| formula | symmetry | system | functional | strain along the (11-20) plane normal [%] |
|---|---|---|---|---|
| CrRh2 | P6_3/mmc | +1% isotropic strain within the (11-20) plane | DFT-r2SCAN | -0.520 |